Simulation summary

water-solvated [Au(C2H7NO)(OH)] complex, linear, singlet, ligand bound by 1 amine N, protonated at alcohol O; ligand, in any protonation state: ethanolamine
functional: B3LYP-D4/C-PCM with 12 explicit outer waters
average Au–N(amino) bond distance: 2.068 angstrom
average Au–OH bond length: 2.034 angstrom
number of H-bonds donated by the solute to the outer waters: 2
H-bond count with outer waters (solute as acceptor): 4